First-principles data

Task: estimate the HSE06 result for Li2BaSiS4 in I-42m.
Answer: computed direct gap E_g^dir 3.71 eV

Task: estimate the HSE06 result for Ba2S3 in I41md.
Answer: computed direct gap E_g^dir 2.57 eV